Calculated properties

crystal	space group	case	functional	unit cell dimension a [Å]	unit-cell parameter c [Å]	average nearest-neighbor distance at the 22-coordinate dopant site [Å]	relative change in volume per atom [%]
tetragonal SrAcO2I	I4mm	sulfur replacing iodine, 1 of 5 replaced	DFT (r2SCAN)	4.298	13.75	4.071	-1.627